Simulation summary

formula  case  theory  remark  C_Q (e²qQ/h) of ¹⁷O [MHz]
am-InGaZnO4  O atom (bonded to 3 In and 1 Ga; 3.16 Å from the defect) at interstitial H (charge +1; as a hydroxyl; nearest metals Ga at 2.5 Å, Ga at 2.6 Å, In at 2.6 Å, Ga at 2.9 Å and Zn at 3.1 Å)  HSE06 on r2SCAN geometries  such values missed their lab check; a learned potential made the glass  3.76